First-principles data

Calculations on Ti incorporated on the Hf sublattice next to Sr incorporated on the Hf sublattice in monoclinic hafnium dioxide [No. 14] (in the q = -2 charge state) with r2SCAN (remark: such values missed their lab check) yield a ΔE_B(O 1s) w.r.t. perfect bulk (initial-state approx., 1 atom, 4.3 Å from defect center) of -0.81 eV.
With HSE06-D3(BJ)//r2SCAN+rVV10 with a ωB97M-V cluster correction, we obtain for the etch step (*O)SiF3 + HCl(g) + NH3(g) → *OH + NH3(g) + SiClF3(g) (HCl breaking the last Si-O back bond, with NH3 as the proton's relay; once the site has reacted with 1 HF) on α-quartz SiO2(0001) with a silanol number of 9.7 OH/nm² (all geminal) (cell area 1.44 nm²) (remark: not checked against measurements) a ΔE (separated reactants → separated products) of 0.35 eV, an E(adsorbed products) − E(separated reactants) of -0.08 eV and a product desorption energy (total for both gas molecules) of 0.44 eV.